DFT results

reaction of NbCl5 with Si2Cl6 to form Nb(SiCl3)Cl4 and SiCl4 in the gas phase | ωB97X-D3(BJ) | Nb-Si distance (new bond in the first product) 2.57 Å | Nb-Si Mayer bond order (new bond in the first product) 0.92 | Hirshfeld charge on the Nb in the first product 0.61 e | Si-Cl distance (new bond in the second product) 2.02 Å | Si-Cl Mayer bond order (new bond in the second product) 1.25 | Hirshfeld charge on the Si in the second product 0.34 e